First-principles data

1. Co₅Pd₃ (Pm, #6), +0.5% biaxial strain in the (100) plane: PBEsol volume 12.2 Å^3/atom
2. MgY₂Te₄ (P6̄m2, #187): PBE volume 40.8 Å^3/atom